Calculated properties

Compound  System  Theory  Remark  Result
monoclinic hafnium dioxide  ($\mathrm{Ca_{Hf}}$–$\mathrm{V_{O}}$) defect complex, on the O site with 3 Hf neighbours at a mean 2.08 Å, net spin 1 μB at charge +1 and 0 μB at charge 0  DD-r2SCAN  one charge is never the lowest (negative U); from an extrapolated curve; such values missed their lab check  ΔE$_{rel}$ at q = +1, initial geometry q = 0 1.26 eV; Huang–Rhys factor in charge state +1, starting from the geometry of charge state 0 37
alpha-aluminium oxide  ($\mathrm{Ga_{Al}}$–$\mathrm{H_{i}}$) defect complex, net spin 1 μB at charge -2 and 0 μB at charge -3, in a metastable form at charge -3  r²SCAN  the pair isn't bound at some charges; one charge would lose its carrier to a band; such values missed their lab check  ΔE$_{rel}$ at q = -2, initial geometry q = -3 1.45 eV; Huang–Rhys factor in charge state -2, starting from the geometry of charge state -3 22; effective phonon energy at charge -2, -2/-3 configuration coordinate 58 meV; effective phonon energy at charge -3, -2/-3 configuration coordinate 55 meV; free-to-bound emission linewidth at 0 K (hole capture in charge state -3) 0.76 eV